anatase HfO₂ in I4₁/amd was studied in DFT (PBE) (remark: doubtful: it includes the strain energy of another functional's geometry), where its relative energy E_rel (reference: Pca21 structure) equals -32.26 meV/atom.
fluorite ZrO₂ was studied in PW91 (remark: doubtful: it includes the strain energy of another functional's geometry), where its relative energy E_rel (reference: Pca21 structure) equals 44.30 meV/atom.